Relaxed structures from a DFT study of the reaction O-H* + O-Mg(OH)* → (O)2Mg* + H2O (condensation; following O-H* + MgCp2 → O-Mg(C5H5)* + CpH and then O-Mg(C5H5)* + H2O → O-Mg(OH)* + CpH; the grafted Mg is bonded to one O and two OH of the surface) on amorphous SiO2 with 4.1 OH per nm²

They can include metastable forms, forms that only their symmetry keeps from distorting, and reference structures, such as a clean host or a free molecule. Many lattices were held, and may come from another functional. Learned potentials proposed many of the starting structures, and made any amorphous part.

A slab (5 C, 16 H, 1 Mg, 60 O and 29 Si atoms), relaxed in r2SCAN+rVV10 with the first 34 atoms held:
111
Lattice="12.0481 0 0 -0.1842 12.0409 0 0 0 25" pbc="T T F"
H 6.495 8.504 6
H 1.397 2.37 6.221
H 5.891 4.253 6.189
H 11.44 11.547 6.235
O 0.269 11.591 6.618
O 0.771 2.226 6.933
O 8.161 3.645 7.092
H 10.633 4.226 7.212
Si 6.606 3.958 7.436
Si 6.571 8.685 7.449
Si 0.771 0.764 7.654
O 7.192 10.182 7.744
H 2.94 4.14 7.884
Si 9.444 3.98 8.027
O 5.941 2.668 8.148
O 7.549 7.546 8.092
O 5.076 8.57 8.086
O 2.237 0.405 8.21
O 6.488 5.182 8.481
O 9.145 0.083 8.704
O 11.695 0.874 8.784
O 9.067 5.368 8.81
O 3.884 10.753 8.875
O 9.703 2.679 8.951
Si 7.654 6.183 8.968
Si 7.948 10.878 9.001
Si 3.326 0.06 9.347
Si 10.2 1.178 9.301
Si 4.285 9.267 9.312
O 8.806 9.659 9.647
O 2.968 8.441 9.835
O 6.863 11.426 10.101
O 5.329 9.28 10.562
O 2.308 11.819 10.685
Si 3.025 4.28 9.318
O 3.045 5.879 9.428
O 4.472 1.159 9.656
Si 5.365 2.508 9.664
O 4.388 3.74 9.998
O 1.809 3.551 10.106
Si 2.855 7.007 10.534
O 7.348 6.411 10.551
O 6.538 2.603 10.783
O 10.345 1.101 10.905
O 1.385 6.767 11.178
Si 9.175 9.497 11.226
O 11.742 3.272 11.526
O 10.637 10.066 11.537
Si 1.312 3.293 11.631
O 4.127 7.016 11.559
O 9.033 3.197 11.727
O 9.02 7.976 11.716
Si 7.08 11.502 11.71
Si 10.445 2.388 11.897
Si 4.966 8.383 11.906
Si 7.611 2.439 11.988
Si 7.694 7.079 11.98
Si 1.99 0.269 12.14
O 7.961 0.862 12.067
O 8.115 10.34 12.108
O 1.96 1.907 12.21
O 0.303 11.812 12.398
O 6.399 7.936 12.51
O 1.753 4.574 12.551
Si 1.173 6.102 12.643
O 5.807 11.365 12.701
O 3.99 9.227 12.87
Si 11.355 10.642 12.867
O 8.056 6.074 13.198
O 11.721 6.038 13.256
O 2.73 11.58 13.258
O 10.667 1.908 13.412
O 7.105 2.828 13.472
H 4.35 5.332 13.467
O 0.104 9.37 13.463
O 1.897 7.214 13.597
O 10.286 11.327 13.905
Si 3.337 10.24 13.957
Si 1.082 8.426 14.35
Si 5.883 11.368 14.356
Si 10.252 0.8 14.51
C 4.16 5.155 14.518
H 3.527 3.012 14.557
Si 8.433 6.45 14.746
H 8.003 10.691 14.687
O 6.154 0.833 14.888
O 8.709 1.104 14.9
Si 7.313 1.975 14.888
Si 11.517 6.17 14.89
H 7.537 8.62 14.891
O 2.242 9.44 14.859
O 7.097 10.412 14.87
O 4.53 10.709 14.929
C 3.718 3.934 15.092
O 9.942 6.045 15.135
O 8.252 7.995 15.091
H 4.583 7.146 15.441
O 0.104 7.614 15.37
C 4.281 6.112 15.557
O 0.162 4.94 15.682
O 7.532 5.482 15.734
O 11.229 0.881 15.795
Mg 5.823 4.415 15.915
H 7.953 4.602 15.908
H 1.112 4.95 15.853
O 7.126 3.004 16.069
H 11.309 1.726 16.244
C 3.577 4.134 16.491
C 3.931 5.483 16.78
H 3.265 3.388 17.211
H 3.906 5.954 17.754

A slab (5 C, 16 H, 1 Mg, 60 O and 29 Si atoms), relaxed in r2SCAN+rVV10 with the first 34 atoms held:
111
Lattice="12.0481 0 0 -0.1842 12.0409 0 0 0 25" pbc="T T F"
H 6.495 8.504 6
H 1.397 2.37 6.221
H 5.891 4.253 6.189
H 11.44 11.547 6.236
O 0.269 11.591 6.618
O 0.771 2.226 6.933
O 8.161 3.645 7.092
H 10.633 4.226 7.212
Si 6.606 3.958 7.436
Si 6.571 8.685 7.449
Si 0.771 0.764 7.654
O 7.192 10.182 7.744
H 2.94 4.14 7.884
Si 9.444 3.98 8.027
O 5.941 2.668 8.148
O 7.549 7.546 8.092
O 5.076 8.57 8.086
O 2.237 0.405 8.21
O 6.488 5.182 8.481
O 9.145 0.083 8.704
O 11.695 0.874 8.784
O 9.067 5.368 8.81
O 3.884 10.753 8.875
O 9.703 2.679 8.951
Si 7.654 6.183 8.968
Si 7.948 10.878 9.001
Si 3.326 0.06 9.347
Si 10.2 1.178 9.301
Si 4.285 9.267 9.312
O 8.806 9.659 9.647
O 2.968 8.441 9.835
O 6.863 11.426 10.101
O 5.329 9.28 10.562
O 2.308 11.819 10.685
Si 3.008 4.294 9.329
O 2.998 5.89 9.465
O 4.471 1.165 9.662
Si 5.363 2.519 9.669
O 4.38 3.751 9.987
O 1.801 3.583 10.149
O 7.334 6.426 10.539
Si 2.844 7.022 10.576
O 6.527 2.64 10.807
O 10.359 1.095 10.901
Si 9.196 9.486 11.217
O 1.4 6.797 11.286
O 10.684 10.012 11.482
O 11.737 3.269 11.569
O 4.129 7.029 11.583
Si 1.305 3.307 11.671
O 9.014 7.973 11.73
Si 7.11 11.501 11.708
O 9.051 3.192 11.758
Si 10.451 2.36 11.917
Si 4.964 8.399 11.909
O 7.98 0.873 11.998
Si 7.619 2.442 11.994
Si 7.672 7.09 11.968
Si 2.013 0.287 12.138
O 8.172 10.365 12.106
O 1.969 1.919 12.223
O 0.332 11.803 12.353
O 6.408 7.988 12.493
O 1.707 4.573 12.636
Si 1.162 6.11 12.742
O 5.87 11.367 12.746
Si 11.452 10.571 12.787
O 3.985 9.256 12.863
O 7.965 6.059 13.17
O 11.694 6.124 13.336
O 0.275 9.31 13.298
O 2.757 11.618 13.267
O 10.691 1.816 13.411
O 7.157 2.754 13.512
O 1.947 7.149 13.736
O 10.421 11.189 13.892
Si 3.362 10.276 13.957
Si 1.153 8.449 14.356
Si 5.93 11.345 14.4
Si 10.307 0.653 14.465
O 8.722 0.813 14.741
Si 8.176 6.357 14.764
H 8.011 10.71 14.823
Si 7.447 1.854 14.864
Si 11.301 6.454 14.906
O 2.28 9.482 14.879
O 7.122 10.341 14.907
O 4.558 10.706 14.942
O 6.218 0.795 14.984
O 9.73 6.739 14.982
H 7.22 8.578 15.023
O 7.23 7.634 15.291
O 0.09 7.787 15.392
H 3.295 6.036 15.557
O 7.545 5.278 15.736
O 11.195 0.783 15.807
O 11.693 5.197 15.85
H 7.614 3.776 15.996
O 7.619 2.778 16.139
H 11.107 1.588 16.324
H 0.391 5.31 16.446
C 3.836 6.194 16.481
Mg 6.136 6.383 16.49
H 3.909 8.426 16.636
C 4.168 7.457 17.042
H 4.281 4.116 17.178
C 4.353 5.184 17.336
C 4.899 7.226 18.237
C 5.011 5.82 18.418
H 5.269 7.986 18.911
H 5.496 5.321 19.247

A slab (5 C, 16 H, 1 Mg, 60 O and 29 Si atoms), relaxed in r2SCAN+rVV10 with the first 34 atoms held:
111
Lattice="12.0481 0 0 -0.1842 12.0409 0 0 0 25" pbc="T T F"
H 6.495 8.504 6
H 1.397 2.37 6.221
H 5.891 4.253 6.189
H 11.44 11.547 6.236
O 0.269 11.59 6.618
O 0.771 2.226 6.933
O 8.161 3.645 7.092
H 10.634 4.226 7.212
Si 6.606 3.958 7.436
Si 6.571 8.685 7.449
Si 0.771 0.764 7.654
O 7.192 10.182 7.744
H 2.94 4.14 7.884
Si 9.444 3.98 8.027
O 5.941 2.668 8.148
O 7.549 7.546 8.092
O 5.076 8.57 8.086
O 2.237 0.405 8.21
O 6.488 5.182 8.481
O 9.145 0.083 8.704
O 11.695 0.874 8.784
O 9.067 5.368 8.81
O 3.884 10.753 8.875
O 9.703 2.679 8.951
Si 7.654 6.183 8.968
Si 7.948 10.878 9
Si 3.326 0.06 9.346
Si 10.2 1.178 9.301
Si 4.285 9.267 9.312
O 8.806 9.659 9.647
O 2.968 8.441 9.835
O 6.863 11.426 10.101
O 5.329 9.28 10.562
O 2.308 11.819 10.685
Si 3.019 4.292 9.328
O 3.012 5.889 9.453
O 4.471 1.165 9.661
Si 5.369 2.515 9.671
O 4.391 3.752 9.989
O 1.815 3.579 10.15
O 7.333 6.409 10.544
Si 2.845 7.016 10.566
O 6.532 2.621 10.81
O 10.357 1.093 10.902
Si 9.195 9.482 11.218
O 1.398 6.777 11.264
O 11.738 3.275 11.549
O 10.68 10.003 11.513
O 4.128 7.024 11.576
Si 1.307 3.305 11.667
O 9.006 7.966 11.715
Si 7.105 11.496 11.705
O 9.049 3.186 11.759
Si 10.456 2.366 11.909
Si 4.953 8.401 11.906
O 7.975 0.862 12.033
Si 7.618 2.435 12.008
Si 7.658 7.094 11.965
Si 2.012 0.276 12.145
O 8.168 10.36 12.104
O 1.956 1.911 12.225
O 0.337 11.777 12.385
O 6.4 7.997 12.479
O 1.709 4.569 12.635
Si 1.18 6.114 12.736
O 5.848 11.344 12.713
Si 11.424 10.573 12.831
O 3.965 9.252 12.851
O 7.944 6.102 13.21
O 11.72 6.119 13.349
O 2.767 11.617 13.273
O 10.716 1.839 13.405
O 0.207 9.308 13.399
O 7.158 2.772 13.518
O 1.967 7.181 13.688
O 10.368 11.229 13.898
Si 3.369 10.268 13.962
H 4.522 5.833 14.153
Si 1.169 8.435 14.379
Si 5.934 11.337 14.366
Si 10.306 0.712 14.478
H 3.879 3.243 14.519
H 8.048 10.663 14.611
Si 8.196 6.612 14.749
O 8.741 0.905 14.814
O 9.738 7.083 14.848
O 6.199 0.789 14.924
Si 7.409 1.878 14.905
Si 11.238 6.516 14.875
O 2.284 9.486 14.888
O 7.16 10.374 14.857
O 4.581 10.681 14.933
H 7.17 8.657 15.048
C 4.414 5.334 15.108
C 4.063 3.97 15.3
O 7.177 7.71 15.289
O 0.174 7.704 15.437
O 11.262 0.976 15.757
H 8.494 4.578 15.772
O 11.199 5.21 15.831
O 7.905 5.353 15.764
H -0.069 4.661 15.944
O 7.403 2.842 16.138
Mg 6.2 4.315 16.184
C 4.567 5.932 16.385
H 11.107 0.486 16.567
H 4.834 6.963 16.572
C 4.006 3.722 16.693
H 3.781 2.773 17.16
C 4.324 4.933 17.367
H 4.337 5.08 18.439

A slab (5 C, 16 H, 1 Mg, 60 O and 29 Si atoms), relaxed in r2SCAN+rVV10 with the first 34 atoms held:
111
Lattice="12.0481 0 0 -0.1842 12.0409 0 0 0 25" pbc="T T F"
H 6.495 8.504 6
H 1.397 2.37 6.221
H 5.891 4.253 6.189
H 11.44 11.547 6.235
O 0.269 11.591 6.618
O 0.771 2.226 6.933
O 8.161 3.645 7.092
H 10.633 4.226 7.212
Si 6.606 3.958 7.436
Si 6.571 8.685 7.449
Si 0.771 0.764 7.654
O 7.192 10.182 7.744
H 2.94 4.14 7.884
Si 9.444 3.98 8.027
O 5.941 2.668 8.148
O 7.549 7.546 8.092
O 5.076 8.57 8.086
O 2.237 0.405 8.21
O 6.488 5.182 8.481
O 9.145 0.083 8.704
O 11.695 0.874 8.784
O 9.067 5.368 8.81
O 3.884 10.753 8.875
O 9.703 2.679 8.951
Si 7.654 6.183 8.968
Si 7.948 10.878 9.001
Si 3.326 0.06 9.347
Si 10.2 1.178 9.301
Si 4.285 9.267 9.312
O 8.806 9.659 9.647
O 2.968 8.441 9.835
O 6.863 11.426 10.101
O 5.329 9.28 10.562
O 2.308 11.819 10.685
Si 3.014 4.291 9.327
O 3.009 5.888 9.451
O 4.471 1.165 9.66
Si 5.365 2.516 9.668
O 4.385 3.75 9.991
O 1.808 3.576 10.144
O 7.342 6.414 10.546
Si 2.844 7.016 10.563
O 6.53 2.622 10.803
O 10.35 1.092 10.903
Si 9.198 9.487 11.218
O 1.394 6.781 11.255
O 10.68 10.018 11.506
O 11.737 3.268 11.552
O 4.129 7.02 11.572
Si 1.306 3.305 11.664
O 9.012 7.973 11.726
Si 7.101 11.492 11.705
O 9.043 3.186 11.752
Si 10.449 2.365 11.911
Si 4.955 8.396 11.905
O 7.96 0.862 12.047
Si 7.612 2.437 12.002
Si 7.667 7.095 11.972
Si 2.015 0.279 12.145
O 8.169 10.362 12.102
O 1.964 1.915 12.224
O 0.336 11.792 12.386
O 6.4 7.989 12.484
O 1.711 4.574 12.622
Si 1.174 6.117 12.726
O 5.842 11.325 12.707
O 3.96 9.246 12.845
Si 11.421 10.587 12.826
O 7.964 6.099 13.21
O 11.717 6.116 13.343
O 2.771 11.618 13.27
O 10.692 1.846 13.412
O 0.201 9.321 13.389
O 7.144 2.788 13.508
O 1.955 7.186 13.683
H 4.361 5.573 13.931
O 10.36 11.242 13.889
Si 3.366 10.264 13.956
Si 1.156 8.444 14.37
Si 5.93 11.327 14.359
Si 10.294 0.708 14.487
H 3.733 3.031 14.559
H 8.054 10.732 14.709
O 8.734 0.952 14.836
Si 8.194 6.544 14.772
O 6.183 0.788 14.897
Si 7.379 1.887 14.891
C 4.242 5.177 14.932
Si 11.317 6.441 14.911
O 2.278 9.487 14.88
O 7.166 10.387 14.863
O 4.58 10.668 14.928
O 9.767 6.82 14.979
H 7.261 8.665 15.025
C 3.904 3.837 15.262
O 7.267 7.727 15.294
O 0.162 7.717 15.43
O 7.731 5.311 15.75
O 11.233 0.797 15.798
H 8.209 4.455 15.767
O 11.554 5.14 15.849
O 7.314 2.86 16.121
Mg 6.023 4.283 16.127
H 0.409 4.925 16.101
C 4.377 5.908 16.139
H 4.64 6.955 16.22
H 11.134 1.559 16.375
C 3.835 3.737 16.675
H 3.608 2.841 17.238
C 4.134 5.018 17.219
H 4.139 5.277 18.27

A slab (12 H, 1 Mg, 61 O and 29 Si atoms), relaxed in r2SCAN+rVV10 with the first 34 atoms held:
103
Lattice="12.0481 0 0 -0.1842 12.0409 0 0 0 25" pbc="T T F"
H 6.495 8.504 6
H 1.397 2.37 6.221
H 5.891 4.253 6.189
H 11.44 11.547 6.236
O 0.269 11.59 6.618
O 0.771 2.226 6.933
O 8.161 3.645 7.092
H 10.634 4.226 7.212
Si 6.606 3.958 7.436
Si 6.571 8.685 7.449
Si 0.771 0.764 7.654
O 7.192 10.182 7.744
H 2.94 4.14 7.884
Si 9.444 3.98 8.027
O 5.941 2.668 8.148
O 7.549 7.546 8.092
O 5.076 8.57 8.086
O 2.237 0.405 8.21
O 6.488 5.182 8.481
O 9.145 0.083 8.704
O 11.695 0.874 8.784
O 9.067 5.368 8.81
O 3.884 10.753 8.875
O 9.703 2.679 8.951
Si 7.654 6.183 8.968
Si 7.948 10.878 9
Si 3.326 0.06 9.346
Si 10.2 1.178 9.301
Si 4.285 9.267 9.312
O 8.806 9.659 9.647
O 2.968 8.441 9.835
O 6.863 11.426 10.101
O 5.329 9.28 10.562
O 2.308 11.819 10.685
Si 3.008 4.295 9.334
O 3.009 5.89 9.482
O 4.475 1.164 9.665
Si 5.366 2.52 9.67
O 4.379 3.747 9.99
O 1.804 3.579 10.158
O 7.316 6.402 10.54
Si 2.847 7.026 10.59
O 6.537 2.66 10.802
O 10.395 1.099 10.899
Si 9.198 9.466 11.211
O 1.413 6.792 11.305
O 10.715 9.923 11.455
O 11.741 3.28 11.597
O 4.126 7.054 11.603
Si 1.31 3.309 11.682
O 8.996 7.953 11.7
Si 7.136 11.518 11.71
O 9.079 3.198 11.791
O 8.044 0.886 11.901
Si 10.472 2.351 11.925
Si 4.963 8.421 11.921
Si 7.64 2.438 11.973
Si 7.648 7.091 11.956
Si 2 0.275 12.133
O 8.2 10.375 12.106
O 1.942 1.904 12.231
O 0.328 11.749 12.316
O 6.416 8.023 12.474
O 1.714 4.563 12.651
Si 11.518 10.462 12.74
Si 1.178 6.107 12.768
O 5.926 11.479 12.796
O 4.032 9.306 12.893
O 7.914 6.102 13.206
O 11.711 6.17 13.333
O 0.368 9.24 13.274
O 2.719 11.614 13.281
O 10.732 1.763 13.42
O 7.173 2.684 13.499
O 2.019 7.105 13.754
O 10.493 11.057 13.869
Si 3.37 10.3 13.987
Si 10.324 0.522 14.367
Si 1.214 8.386 14.381
Si 5.939 11.433 14.456
O 8.737 0.628 14.574
Si 8.209 6.683 14.715
O 9.712 7.267 14.739
H 7.97 10.645 14.792
Si 7.607 1.823 14.852
Si 11.173 6.534 14.869
O 2.312 9.464 14.905
O 7.063 10.354 14.952
O 4.531 10.841 14.958
O 6.312 0.857 15.114
H 7.058 8.639 15.079
O 7.112 7.686 15.288
O 0.149 7.731 15.413
H 7.429 4.736 15.61
O 8.153 5.374 15.722
O 11.149 0.732 15.778
O 11.051 5.236 15.756
O 8.161 2.792 15.954
Mg 9.599 4.059 16.191
H 11.305 11.965 16.173
H 11.066 2.09 16.858
H 11.741 3.488 17.052
O 10.937 2.984 17.247

A slab (12 H, 1 Mg, 61 O and 29 Si atoms), relaxed in r2SCAN+rVV10 with the first 34 atoms held:
103
Lattice="12.0481 0 0 -0.1842 12.0409 0 0 0 25" pbc="T T F"
H 6.495 8.504 6
H 1.397 2.37 6.221
H 5.891 4.253 6.189
H 11.44 11.547 6.235
O 0.269 11.591 6.618
O 0.771 2.226 6.933
O 8.161 3.645 7.092
H 10.633 4.226 7.212
Si 6.606 3.958 7.436
Si 6.571 8.685 7.449
Si 0.771 0.764 7.654
O 7.192 10.182 7.744
H 2.94 4.14 7.884
Si 9.444 3.98 8.027
O 5.941 2.668 8.148
O 7.549 7.546 8.092
O 5.076 8.57 8.086
O 2.237 0.405 8.21
O 6.488 5.182 8.481
O 9.145 0.083 8.704
O 11.695 0.874 8.784
O 9.067 5.368 8.81
O 3.884 10.753 8.875
O 9.703 2.679 8.951
Si 7.654 6.183 8.968
Si 7.948 10.878 9.001
Si 3.326 0.06 9.347
Si 10.2 1.178 9.301
Si 4.285 9.267 9.312
O 8.806 9.659 9.647
O 2.968 8.441 9.835
O 6.863 11.426 10.101
O 5.329 9.28 10.562
O 2.308 11.819 10.685
Si 3.009 4.292 9.332
O 3.005 5.889 9.475
O 4.472 1.165 9.662
Si 5.366 2.518 9.668
O 4.379 3.748 9.988
O 1.802 3.587 10.158
O 7.317 6.406 10.541
Si 2.849 7.024 10.581
O 6.536 2.653 10.796
O 10.387 1.098 10.898
Si 9.196 9.474 11.217
O 1.409 6.793 11.299
O 10.7 9.947 11.494
O 11.735 3.284 11.584
O 4.123 7.047 11.598
Si 1.302 3.301 11.675
O 8.999 7.955 11.708
Si 7.127 11.513 11.711
O 9.068 3.199 11.772
O 8.026 0.881 11.927
Si 10.462 2.351 11.927
Si 4.96 8.417 11.918
Si 7.633 2.438 11.975
Si 7.647 7.095 11.956
Si 2.007 0.273 12.139
O 8.179 10.362 12.105
O 1.946 1.905 12.224
O 0.341 11.745 12.34
O 6.408 8.013 12.481
O 1.711 4.56 12.652
Si 1.194 6.103 12.755
Si 11.471 10.514 12.795
O 5.909 11.444 12.784
O 4.009 9.29 12.88
O 7.916 6.096 13.203
O 0.289 9.252 13.333
O 2.75 11.623 13.276
O 10.714 1.801 13.419
O 11.72 6.12 13.354
O 7.154 2.711 13.491
O 1.994 7.124 13.748
O 10.452 11.139 13.891
Si 3.382 10.302 13.979
Si 1.211 8.421 14.379
Si 5.948 11.409 14.444
Si 10.348 0.605 14.468
O 8.736 0.725 14.637
Si 8.185 6.633 14.724
Si 11.187 6.6 14.825
O 9.707 7.207 14.768
Si 7.543 1.844 14.855
O 2.315 9.474 14.897
O 7.104 10.366 14.945
H 8.003 10.708 14.851
O 4.557 10.786 14.957
O 6.268 0.846 15.073
H 7.101 8.626 15.095
O 7.132 7.67 15.307
O 0.172 7.71 15.431
H 7.533 4.591 15.593
O 8.179 5.326 15.72
O 11.183 0.772 15.814
O 11.013 5.276 15.795
O 7.932 2.856 15.995
H 11.728 4.741 16.185
H 11.149 1.639 16.322
Mg 9.488 3.916 16.374
O 10.988 3.052 17.118
H 11.151 2.75 18.012

A slab (12 H, 1 Mg, 61 O and 29 Si atoms), relaxed in r2SCAN+rVV10 with the first 34 atoms held:
103
Lattice="12.0481 0 0 -0.1842 12.0409 0 0 0 25" pbc="T T F"
H 6.495 8.504 6
H 1.397 2.37 6.221
H 5.891 4.253 6.189
H 11.44 11.547 6.235
O 0.269 11.591 6.618
O 0.771 2.226 6.933
O 8.161 3.645 7.092
H 10.633 4.226 7.212
Si 6.606 3.958 7.436
Si 6.571 8.685 7.449
Si 0.771 0.764 7.654
O 7.192 10.182 7.744
H 2.94 4.14 7.884
Si 9.444 3.98 8.027
O 5.941 2.668 8.148
O 7.549 7.546 8.092
O 5.076 8.57 8.086
O 2.237 0.405 8.21
O 6.488 5.182 8.481
O 9.145 0.083 8.704
O 11.695 0.874 8.784
O 9.067 5.368 8.81
O 3.884 10.753 8.875
O 9.703 2.679 8.951
Si 7.654 6.183 8.968
Si 7.948 10.878 9.001
Si 3.326 0.06 9.347
Si 10.2 1.178 9.301
Si 4.285 9.267 9.312
O 8.806 9.659 9.647
O 2.968 8.441 9.835
O 6.863 11.426 10.101
O 5.329 9.28 10.562
O 2.308 11.819 10.685
Si 3.008 4.293 9.332
O 3.008 5.889 9.476
O 4.475 1.165 9.663
Si 5.366 2.52 9.67
O 4.379 3.748 9.989
O 1.803 3.573 10.15
O 7.314 6.401 10.54
Si 2.845 7.024 10.583
O 6.532 2.664 10.806
O 10.388 1.096 10.898
Si 9.202 9.472 11.212
O 1.406 6.787 11.292
O 10.714 9.927 11.47
O 11.738 3.275 11.586
O 4.124 7.05 11.597
Si 1.307 3.301 11.673
O 8.997 7.955 11.697
Si 7.134 11.517 11.71
O 9.076 3.201 11.778
O 8.033 0.888 11.907
Si 10.467 2.348 11.924
Si 7.646 7.099 11.949
Si 4.958 8.419 11.918
Si 7.639 2.442 11.975
Si 2 0.269 12.137
O 8.194 10.373 12.104
O 1.941 1.9 12.227
O 0.332 11.74 12.324
O 6.411 8.021 12.472
O 1.716 4.558 12.639
Si 1.181 6.1 12.754
Si 11.502 10.473 12.768
O 5.92 11.47 12.792
O 4.025 9.301 12.887
O 7.916 6.115 13.206
O 11.714 6.14 13.333
O 0.331 9.233 13.307
O 2.729 11.612 13.279
O 10.713 1.781 13.421
O 7.188 2.699 13.508
O 2.012 7.107 13.738
O 10.474 11.085 13.869
Si 3.368 10.294 13.985
Si 10.339 0.543 14.409
Si 1.209 8.382 14.386
Si 5.936 11.43 14.451
O 8.733 0.635 14.577
Si 8.207 6.71 14.705
O 9.728 7.237 14.754
H 7.978 10.707 14.849
Si 7.602 1.813 14.851
Si 11.188 6.512 14.862
O 2.314 9.451 14.901
O 7.077 10.374 14.958
O 4.535 10.823 14.956
O 6.296 0.861 15.101
H 7.088 8.69 15.078
O 7.131 7.73 15.277
O 0.171 7.683 15.426
H 7.336 4.826 15.635
O 11.048 5.198 15.747
O 8.115 5.397 15.718
O 11.166 0.686 15.788
O 8.136 2.771 15.98
Mg 9.526 4.057 16.106
H 11.209 1.54 16.233
H 11.593 3.977 16.984
O 11.024 3.219 17.263
H 11.178 3.001 18.186

A slab (10 H, 1 Mg, 60 O and 29 Si atoms), relaxed in r2SCAN+rVV10 with the first 34 atoms held:
100
Lattice="12.0481 0 0 -0.1842 12.0409 0 0 0 25" pbc="T T F"
H 6.495 8.504 6
H 1.397 2.37 6.221
H 5.891 4.253 6.189
H 11.44 11.547 6.236
O 0.269 11.59 6.618
O 0.771 2.226 6.933
O 8.161 3.645 7.092
H 10.634 4.226 7.212
Si 6.606 3.958 7.436
Si 6.571 8.685 7.449
Si 0.771 0.764 7.654
O 7.192 10.182 7.744
H 2.94 4.14 7.884
Si 9.444 3.98 8.027
O 5.941 2.668 8.148
O 7.549 7.546 8.092
O 5.076 8.57 8.086
O 2.237 0.405 8.21
O 6.488 5.182 8.481
O 9.145 0.083 8.704
O 11.695 0.874 8.784
O 9.067 5.368 8.81
O 3.884 10.753 8.875
O 9.703 2.679 8.951
Si 7.654 6.183 8.968
Si 7.948 10.878 9
Si 3.326 0.06 9.346
Si 10.2 1.178 9.301
Si 4.285 9.267 9.312
O 8.806 9.659 9.647
O 2.968 8.441 9.835
O 6.863 11.426 10.101
O 5.329 9.28 10.562
O 2.308 11.819 10.685
Si 3.001 4.293 9.33
O 3.002 5.888 9.473
O 4.475 1.165 9.665
Si 5.36 2.525 9.669
O 4.371 3.75 9.988
O 1.797 3.565 10.144
O 7.315 6.406 10.538
Si 2.846 7.023 10.582
O 6.521 2.68 10.809
O 10.388 1.106 10.899
Si 9.193 9.48 11.219
O 1.408 6.789 11.291
O 10.693 9.951 11.513
O 11.738 3.286 11.587
O 4.127 7.046 11.593
Si 1.309 3.299 11.671
O 8.992 7.964 11.703
Si 7.125 11.525 11.709
O 9.063 3.215 11.78
O 8.026 0.899 11.88
Si 10.459 2.368 11.912
Si 4.959 8.415 11.918
Si 7.628 2.449 11.973
Si 7.646 7.098 11.951
Si 2 0.266 12.137
O 8.186 10.383 12.113
O 1.938 1.896 12.226
O 0.332 11.737 12.327
O 6.41 8.017 12.479
O 1.732 4.555 12.629
Si 1.187 6.093 12.75
Si 11.508 10.478 12.801
O 5.916 11.478 12.796
O 4.023 9.294 12.89
O 7.925 6.102 13.192
O 11.719 6.131 13.318
O 0.319 9.225 13.332
O 2.719 11.599 13.283
O 10.689 1.804 13.413
O 7.173 2.679 13.51
O 2.017 7.1 13.734
Si 3.356 10.278 13.99
O 10.539 11.116 13.954
Si 10.303 0.582 14.399
Si 1.202 8.356 14.398
O 8.693 0.575 14.501
Si 5.924 11.406 14.455
Si 8.226 6.658 14.706
H 7.953 10.604 14.737
Si 7.593 1.771 14.837
O 9.741 7.197 14.761
Si 11.199 6.453 14.865
O 2.304 9.436 14.907
O 7.051 10.323 14.941
O 4.521 10.81 14.962
O 6.289 0.832 15.12
H 7.06 8.608 15.089
O 7.139 7.655 15.302
O 0.172 7.639 15.431
H 7.347 4.795 15.671
O 11.067 5.113 15.699
O 8.162 5.317 15.678
O 11.013 1.037 15.793
Mg 9.608 3.959 15.916
O 8.201 2.693 15.96
H 11.02 0.421 16.529

A slab (10 H, 1 Mg, 60 O and 29 Si atoms), relaxed in r2SCAN+rVV10 with the first 34 atoms held:
100
Lattice="12.0481 0 0 -0.1842 12.0409 0 0 0 25" pbc="T T F"
H 6.495 8.504 6
H 1.397 2.37 6.221
H 5.891 4.253 6.189
H 11.44 11.547 6.235
O 0.269 11.591 6.618
O 0.771 2.226 6.933
O 8.161 3.645 7.092
H 10.633 4.226 7.212
Si 6.606 3.958 7.436
Si 6.571 8.685 7.449
Si 0.771 0.764 7.654
O 7.192 10.182 7.744
H 2.94 4.14 7.884
Si 9.444 3.98 8.027
O 5.941 2.668 8.148
O 7.549 7.546 8.092
O 5.076 8.57 8.086
O 2.237 0.405 8.21
O 6.488 5.182 8.481
O 9.145 0.083 8.704
O 11.695 0.874 8.784
O 9.067 5.368 8.81
O 3.884 10.753 8.875
O 9.703 2.679 8.951
Si 7.654 6.183 8.968
Si 7.948 10.878 9.001
Si 3.326 0.06 9.347
Si 10.2 1.178 9.301
Si 4.285 9.267 9.312
O 8.806 9.659 9.647
O 2.968 8.441 9.835
O 6.863 11.426 10.101
O 5.329 9.28 10.562
O 2.308 11.819 10.685
Si 3.004 4.292 9.33
O 3.002 5.887 9.474
O 4.474 1.165 9.665
Si 5.362 2.523 9.668
O 4.376 3.75 9.988
O 1.802 3.564 10.145
O 7.315 6.403 10.54
Si 2.843 7.023 10.582
O 6.526 2.671 10.805
O 10.384 1.099 10.898
Si 9.188 9.479 11.222
O 1.405 6.788 11.289
O 10.684 9.957 11.524
O 11.739 3.279 11.581
O 4.123 7.047 11.594
Si 1.308 3.299 11.67
O 8.99 7.962 11.701
Si 7.121 11.522 11.712
O 9.066 3.208 11.779
O 8.024 0.893 11.899
Si 10.461 2.36 11.911
Si 4.957 8.415 11.917
Si 7.629 2.446 11.974
Si 7.645 7.096 11.953
Si 2 0.266 12.136
O 8.177 10.377 12.114
O 1.938 1.896 12.23
O 0.332 11.737 12.324
O 6.407 8.015 12.477
O 1.728 4.555 12.629
Si 1.183 6.094 12.75
Si 11.502 10.486 12.807
O 5.908 11.475 12.795
O 4.019 9.294 12.888
O 7.924 6.107 13.201
O 11.718 6.126 13.324
O 0.311 9.231 13.338
O 2.714 11.602 13.287
O 10.701 1.792 13.407
O 7.168 2.693 13.505
O 2.014 7.106 13.729
Si 3.356 10.279 13.989
O 10.553 11.137 13.968
Si 10.302 0.596 14.424
Si 1.198 8.359 14.399
O 8.7 0.615 14.543
Si 5.921 11.42 14.455
Si 8.225 6.678 14.71
Si 7.58 1.802 14.845
O 9.745 7.204 14.761
Si 11.197 6.452 14.871
O 2.299 9.442 14.908
H 7.957 10.687 14.853
O 7.055 10.356 14.958
O 4.52 10.814 14.959
O 6.277 0.852 15.106
H 7.087 8.648 15.086
O 7.145 7.692 15.289
O 0.175 7.635 15.433
H 7.347 4.813 15.678
O 11.057 5.114 15.709
O 8.151 5.352 15.701
O 10.915 1.003 15.877
H 11.847 0.847 16.049
O 8.158 2.743 15.966
Mg 9.581 3.99 15.969
